DFT results

Compound & Space group & Functional & G [GPa] & Modulus of elasticity [GPa] \\
\hline
Hf3Nb3N & Fd-3m & r2SCAN meta-GGA & 61 & 162 \\
In$_7$GeV$_8$O$_{28}$ & P1, #1 & r2SCAN+U & 36 & 97 \\